Calculated properties

| Formula | Case | Method | Ionisation energy [eV] |
|---|---|---|---|
| baddeleyite-type HfO2 | (001) face, 7.9 Å thick | RPBE | 6.88 |